Simulation summary

| formula | symmetry | case | method | polycrystalline transverse sound velocity [km s⁻¹] | elastic Debye temperature θD [K] |
|---|---|---|---|---|---|
| NbPd6Cu | Amm2, orthorhombic | - | PET-OMat-S (machine-learned potential) | 2.418 | 326.2 |
| MnCoP | P-62m, hexagonal | fixed MnRhP cell | DFT-PBEsol | 3.184 | 447.9 |
| HfMn2AsP | P4/nmm | - | MACE-MPA-0 (machine-learned potential) | 2.154 | 297.5 |
| PbTi4O9 | C2, monoclinic | - | DFT-r2SCAN | 2.337 | 327.3 |
| TaRuCu3Pt | Cm, monoclinic | ordering with Cm symmetry, 42% of pairs unlike | PET-MAD-S 1.6 (machine-learned potential) | 2.558 | 358.8 |
| Cr3AlN2 | P63/mmc, hexagonal | fixed Ti3AlN2 cell | DFT-r2SCAN | 4.591 | 652.9 |
| Ag2CuSnTe4 | Aem2 | - | PET-OMat-S (machine-learned potential) | 1.319 | 140.3 |
| Sr2PtO4 | Cmmm, orthorhombic | - | DFT-PBEsol | 2.670 | 348.0 |